Computed values

ZnRu5V4 (P4/mmm); r²SCAN; ε_2^inter(0.5 eV): 64; ε_2^inter(0.75 eV): 48; ε_2^inter(1 eV): 32; ε_2^inter(1.25 eV): 32; ε_2^inter(1.5 eV): 41; ε_2^inter(2 eV): 42
NaYNiWO6 (P21); r2SCAN+U; per-atom electron population of the occupied O(2p) states: 5.0; occupied O 2p band center relative to the valence band maximum: -2.54 eV
Al4Pt4Ba3 (Cmcm); r²SCAN; DOS at the Fermi level: 0.49 per eV per atom
CsCl-type HgLu (Pm-3m); r²SCAN; lutetium 5d density of states at the Fermi energy per eV per lutetium atom: 0.77; lutetium 4f density of states at the Fermi energy per eV per lutetium atom: 0.001; mercury 5d density of states at the Fermi energy per eV per mercury atom: 0.029
RhBaPF (P4/nmm); r²SCAN; per-atom electron population of the occupied F(2p) states: 5.6; mean energy of the filled fluorine 2p states measured from the Fermi level: -6.47 eV
Pt6NiSi2 (C2/m); r²SCAN; lightness (L*): 82; color coordinate a*: 1; b*: 6; CIELAB chroma: 6
MnCrHf (Imma); r²SCAN; calculated fundamental gap including spin–orbit effects: 0.00 eV
Cu2K3RbAs2 (Pm); r2SCAN+rVV10; shortest Cu–As bond length: 2.32 Å; shortest K–As bond length: 3.37 Å; NN K–K separation: 3.39 Å; shortest Rb–K bond length: 3.41 Å
ZrCu2TeSeS (C2/m); r2SCAN shifted to the HSE06 gap; calculated E_onset − E_g: 0.25 eV; photon energy hν at the 10 per micron onset of direct absorption: 1.82 eV; direct-transition absorption coefficient α(589 nm): 18 per μm; ideal solar cell efficiency η (thickness L = 0.5 μm, direct absorption): 20.7 %
FeAc3O6 (Cmc21); r2SCAN+U; formation enthalpy: -3.25 eV per atom
BaHo2CuO5 (Pnma); r2SCAN shifted to the HSE06 gap; refractive index along the a axis at 589 nm: 2.09; refractive index for 589 nm light polarised parallel to the b-axis: 2.08; refractive index n in the crystallographic c direction at λ = 589 nm: 1.98
W2MnKO8 (C2/m); r2SCAN+U; net magnetization: 0.00 μ_B/atom
PdPtIn2 (P4/mmm); r²SCAN; calculated fundamental gap including spin–orbit effects: 0.00 eV
PdCuKO2 (Imma); r²SCAN; per-atom electron population of the occupied K(3p) states: 6.0; occupied K 3p band center relative to the valence band maximum: -13.85 eV; per-atom electron population of the occupied Cu(3d) states: 9.5; occupied Cu 3d band center relative to the valence band maximum: -1.90 eV; per-atom electron population of the occupied Pd(4d) states: 8.6; occupied Pd 4d band center relative to the valence band maximum: -2.52 eV
C5H5NO5S (P212121); r2SCAN+rVV10; average Bader charge of C: 0.61 e; average Bader charge of H: 0.14 e; average Bader charge of O: -1.26 e; average Bader charge of N: -1.24 e; average Bader charge of S: 3.80 e
CdSe (Pmmn); r2SCAN+rVV10 shifted to the HSE06 gap; long-wavelength refractive index: 2.43; high-frequency dielectric constant: 5.91; refractive index n (λ = 589 nm): 2.71; double refraction at long wavelengths: 0.095; optical anisotropy Δn (589 nm): 0.186; photon energy hν at the 1 per micron onset of direct absorption: 1.73 eV [experimental value: CdSe (P63mc): refractive index 2.5 (infrared transparency range), size of the birefringence 0.0195 (single crystal, at 2600 nm); CdSe (wurtzite, P63mc): electronic permittivity 6.35]
Zn2Cu10Sb4S13 (I-42m); r²SCAN; main component V_zz of the EFG tensor at Zn: 9.61 ×10²¹ V/m²; η of the EFG at Zn: 0.33; magnitude of e²qQ/h at the Zn site: 28.4 MHz; highest-frequency Zn NQR line: 8.33 MHz; main component V_zz of the EFG tensor at Sb: -26.1 ×10²¹ V/m²; η of the EFG at Sb: 0.37
InSe3 (P1); r2SCAN+rVV10; elastic modulus c11: 65.4 GPa; elastic modulus c12: 7.1 GPa; elastic modulus c13: 9.9 GPa; elastic modulus c22: 33.3 GPa; elastic modulus c23: 7.3 GPa; elastic modulus c33: 44.7 GPa
SrAlB3O7 (Cmme); HSE; calculated E_g^dir: 7.43 eV; calculated fundamental gap including spin–orbit effects: 7.43 eV
Bi3Eu4 (I-43d); r2SCAN+rVV10; bulk modulus B_0: 40 GPa
Na3VO3S (R3c); r2SCAN shifted to the HSE06 gap; photon energy hν at the 1 per micron onset of direct absorption: 4.37 eV; calculated E_onset − E_g: 0.00 eV; photon energy hν at the 10 per micron onset of direct absorption: 4.42 eV; direct-transition absorption coefficient α(589 nm): 0.00 per μm; ideal solar cell efficiency η (thickness L = 0.5 μm, direct absorption): 0.0 %
C2H6N2O (P212121); r2SCAN+rVV10; average QTAIM atomic volume of C: 6.6 Å³; average QTAIM atomic volume of H: 4.6 Å³; average QTAIM atomic volume of O: 16.2 Å³; average QTAIM atomic volume of N: 15.8 Å³
Cs3In2Cl7 (I4/mmm); r2SCAN+rVV10; average QTAIM atomic volume of Cs: 39.2 Å³; average QTAIM atomic volume of In: 18.0 Å³; average QTAIM atomic volume of Cl: 33.3 Å³
W2ScAgO8 (P1); r2SCAN shifted to the HSE06 gap; long-wavelength refractive index: 2.18; high-frequency dielectric constant: 4.76; refractive index n (λ = 589 nm): 2.26; double refraction at long wavelengths: 0.188; optical anisotropy Δn (589 nm): 0.217; reciprocal dispersive power: 21